DFT results

PBE predicts that cubic perovskite strontium titanium trioxide (uniaxial [111] strain of +1.6%) has a calculated band gap of 1.73 eV. As measured, unstrained SrTiO3 (perovskite, Pm-3m) has a band gap of 3.3 eV.
mBJ predicts that Hf3SnO8 (Pmm2) has a calculated band gap of 4.08 eV.
PBEsol gives trigonal Cd2Zn2S3Se (No. 156) ((0001) plane strained biaxially by -3%) a calculated band gap of 0.54 eV.
HSE06@PBE predicts that monoclinic Zn6MoWN8 (No. 6) ((010) plane strained biaxially by +0.5%) has a calculated band gap of 3.68 eV.